Calculated properties

Formula, Symmetry, Method, Calculated density [g cm⁻³], Density of states at the Fermi level [per eV per atom]
monoclinic Er₁₁Au₃, #11, r2SCAN meta-GGA, 10.60, 0.90